{"formula": "W (110), bare", "case": "reaction [C2H5O]* + Hf(MeCp)2Me(OMe) → Me* + [C2H5O]Hf(MeCp)2(OMe) (Hf(MeCp)2Me(OMe) = methoxo(methyl)bis(methylcyclopentadienyl)hafnium) at a full inhibitor layer of ethanol (bound by EtOH → C2H5O* + ½ H2; 6.7 per nm²), less one molecule per cell,, supercell area of 1.48 nm²", "xc": "optB88-vdW//r2SCAN+rVV10", "remark": "not checked against measurements; the reference layer relaxed to a lower form", "reaction energy (from the separated reactants to the adsorbed products) [eV]": -0.83, "reaction energy (from the separated reactants to the separated products) [eV]": 0.00}
{"formula": "Ru (0001), bare", "case": "reaction BuNH2 → C4H10N* + H* (by C-H scission; BuNH2 = butylamine), supercell area of 1.01 nm²", "xc": "RPBE//r2SCAN+rVV10", "remark": "not checked against measurements", "reaction energy (from the separated reactants to the adsorbed products) [eV]": 0.02}
{"formula": "the reaction CH3CHCHCH2* → CH2CHCHCH2* + H* on Ir(111)", "xc": "RPBE//rev-vdW-DF2", "remark": "not checked against measurements", "reaction energy (each species adsorbed separately) [eV]": 0.00}
{"formula": "amorphous HfO2 with 6.7 OH/nm²", "case": "reaction SiMe3(NHSiMe3) → SiMe3* + NHSiMe3* (SiMe3(NHSiMe3) = hexamethyldisilazane), supercell area of 1.19 nm²", "xc": "ωB97M-V//r2SCAN+rVV10", "remark": "not checked against measurements; a product has no bond to the surface, and might desorb; one patch of a glass that a learned potential made", "reaction energy (from the separated reactants to the adsorbed products) [eV]": -0.88}
{"formula": "CCCCC* dissociation into CCC* and C2* on Mo(321)", "xc": "RPBE//rev-vdW-DF2", "remark": "not checked against measurements", "reaction energy (each species adsorbed separately) [eV]": -0.59}
{"formula": "the reaction SiHF* → SiH* + F* on Si-terminated NbSi2(10-12)", "xc": "rev-vdW-DF2", "remark": "not checked against measurements; the surface itself rearranges", "reaction energy (each species adsorbed separately) [eV]": -0.08}
{"formula": "reaction Al(C2H5)(MeCp)* → Al(C2H5)* + (MeCp)* on Al/Sc-terminated Al3Sc(111)", "xc": "rev-vdW-DF2", "remark": "this method puts whole depositions too far uphill", "reaction energy (each species adsorbed separately) [eV]": -0.83}
{"formula": "amorphous InGaZnO4 with 6.9 OH/nm²", "case": "reaction O-H* + HfCl4 → O-HfCl3* + HCl at a full inhibitor layer of (dimethylamino)trimethylsilane (bound by SiMe3(NMe2) + H* → SiC3H9* + C2H7N; 3.4 per nm²), less one molecule per cell,, supercell area of 1.16 nm²", "xc": "r2SCAN+rVV10", "remark": "not checked against measurements; one patch of a glass that a learned potential made; the slab has a lower form", "reaction energy (from the separated reactants to the separated products) [eV]": -0.14}
{"formula": "the reaction CH2C(O)CCHCHC* + O* → CHC(O)CCHCHC* + OH* on Rh(211)", "xc": "r2SCAN+rVV10//rev-vdW-DF2", "remark": "not checked against measurements; the slab's lower magnetic state isn't used", "reaction energy (each species adsorbed separately) [eV]": -0.25}
{"formula": "a-Si3N4 with 4.3 NH2/nm² and 4.3 NH/nm²", "case": "reaction [C2H3O2]* + RuCpEt(CO)2 → [C2H3O2]Ru(C5H5)Et(CO)* + CO (RuCpEt(CO)2 = dicarbonyl(cyclopentadienyl)(ethyl)ruthenium) at a full inhibitor layer of acetic acid (bound by AcOH + NH2* → C2H3O2* + NH3; 4.3 per nm²), less one molecule per cell,, supercell area of 1.16 nm²", "xc": "r2SCAN+rVV10", "remark": "not checked against measurements; its edge-sharing tetrahedra may be unusually reactive; one patch of a glass that a learned potential made; the slab has a lower form", "reaction energy (from the separated reactants to the adsorbed products) [eV]": 1.08, "reaction energy (from the separated reactants to the separated products) [eV]": 1.33}
{"formula": "otherwise hydrogen-terminated Si(110) surface", "case": "reaction CH3* + H* → CH4(g) (recombinative desorption) at two bonded surface atoms (Si-CH3 and Si-H), surface supercell of 1.25 nm²", "xc": "HSE06-D3(BJ)//r2SCAN+rVV10", "remark": "not checked against measurements", "reaction energy (to the separated products) [eV]": 1.93, "reaction energy (to the adsorbed products, before desorption) [eV]": 1.73, "desorption energy of the gaseous product [eV]": 0.20}
{"formula": "methylated amorphous SiO2 with 2.8 Si-CH3/nm² and 1.4 OH/nm² (model of SiOCH)", "case": "reaction O-H* + HfCp2Me2 → O-Hf(C5H5)2Me* + CH4 (HfCp2Me2 = bis(cyclopentadienyl)dimethylhafnium), supercell area of 1.45 nm²", "xc": "ωB97M-V//r2SCAN+rVV10", "remark": "not checked against measurements; one patch of a glass that a learned potential made; the slab may have a lower form", "reaction energy (from the separated reactants to the adsorbed products) [eV]": -2.84, "reaction energy (from the separated reactants to the separated products) [eV]": -2.66, "desorption energy of the gaseous product [eV]": 0.18}
{"formula": "COOH* → CO2* + H* on the Mo/Si-terminated (110) surface of tetragonal MoSi2", "xc": "r2SCAN+rVV10//rev-vdW-DF2", "remark": "not checked against measurements", "reaction energy (each species adsorbed separately) [eV]": -0.43}
{"formula": "clean (100) surface of TiN", "case": "reaction MoO2Br2 → MoO2Br* + Br* at a full inhibitor layer of butanethiol (bound by BuSH → C4H9S* + ½ H2; 5.6 per nm²), less one molecule per cell,, supercell area of 1.78 nm²", "xc": "r2SCAN+rVV10", "remark": "not checked against measurements; other bonds change too; the inhibitors move aside, over an unknown barrier; the reference layer relaxed to a lower form", "reaction energy (from the separated reactants to the adsorbed products) [eV]": -2.56}
{"formula": "CH3C(O)CCCH2* ⟶ CH3CCCCH2* + O* dissociation on the mixed Ru/Si-terminated (110) facet of RuSi (CsCl type)", "xc": "RPBE//rev-vdW-DF2", "remark": "not checked against measurements", "reaction energy (each species adsorbed separately) [eV]": 0.72}
{"formula": "otherwise H-covered 4H-SiC(0001) with bilayer steps", "case": "reaction SiH2(g) → SiH2* (addition to dangling bonds; the Si atom bridges the two sites) at an atom of a step's edge and a top atom bonded to it (bare C and bare Si), 2.62 nm² cell", "xc": "RPBE//r2SCAN+rVV10", "remark": "not checked against measurements; a structure isn't fully relaxed", "reaction energy (from the separated reactants to the product) [eV]": -2.77}
{"formula": "H-terminated Si(001)-(2×1) except at the reaction site", "case": "reaction SnH3* + H* → SnH2* + H2(g) (elimination from an adsorbed fragment; the group's H leaves with the other site's H) at neighbouring atoms of two dimers in one row (Ge-SnH3 and Ge-H), surface supercell of 2.36 nm²", "xc": "rev-vdW-DF2//r2SCAN+rVV10", "remark": "not checked against measurements", "reaction energy (to the separated products, at the best site found) [eV]": 0.32}
{"formula": "cyclo[CCCHCHCH](ads) → CHCHCHCC(ads) on the Al-terminated (110) surface of Al3Ta", "xc": "r2SCAN+rVV10//rev-vdW-DF2", "remark": "not checked against measurements", "reaction energy (each species adsorbed separately) [eV]": 0.20}
{"formula": "the reaction CH3CHCH* → CH3CCH* + H* on Al-terminated θ-CuAl2(001)", "xc": "r2SCAN+rVV10//rev-vdW-DF2", "remark": "not checked against measurements", "reaction energy (each species adsorbed separately) [eV]": 0.66}
{"formula": "elementary step *SiHN(C(CH3)(NCH(CH3)2))(CH(CH3)2) → *SiN(C(CH3)(NCH(CH3)2))(CH(CH3)2) + *H on the Co/Si termination of CoSi(100)", "xc": "optB88-vdW//rev-vdW-DF2", "remark": "not checked against measurements", "reaction energy (each species adsorbed separately) [eV]": 0.25}
{"formula": "amorphous Al2O3 with 7.2 OH/nm²", "case": "reaction OH* + FC6H4NH2 → C6H5FN* + H2O, supercell area of 1.11 nm²", "xc": "rev-vdW-DF2//r2SCAN+rVV10", "remark": "not checked against measurements; one patch of a glass that a learned potential made; the slab has a lower form", "reaction energy (from the separated reactants to the adsorbed products) [eV]": -0.24, "reaction energy (from the separated reactants to the separated products) [eV]": 0.22, "reaction energy (from the separated reactants to the separated products, with the surface annealed) [eV]": 0.03, "desorption energy of the gaseous product [eV]": 0.45}
{"formula": "reaction star-C4* → CCC* + C* on Si-terminated tetragonal WSi2(112)", "case": "star-C4: three bare carbon atoms around a fourth", "xc": "r2SCAN+rVV10//rev-vdW-DF2", "remark": "not checked against measurements; the surface itself rearranges", "reaction energy (each species adsorbed separately) [eV]": -0.55}
{"formula": "CH3 ligand loss (Al(Me-amd)(CH3)* → Al(Me-amd)* + CH3*) on RhAl(110) with mixed Al/Rh termination", "case": "Me-amd: N,N'-dimethylacetamidinate", "xc": "optB88-vdW//rev-vdW-DF2", "remark": "this method puts whole depositions too far uphill", "reaction energy (each species adsorbed separately) [eV]": 0.23}
{"formula": "adsorbate-free GaN(10-10)", "case": "reaction Al(CH3)3(g) → Al(CH3)2* + CH3* (dissociative adsorption; Al(CH3)2 goes to the N atom and CH3 to the Ga atom) at two bonded surface atoms (bare Ga and bare N), surface supercell of 1.32 nm²", "xc": "ωB97M-V//r2SCAN+rVV10", "remark": "not checked against measurements", "reaction energy (from the separated reactants to the product) [eV]": -3.02}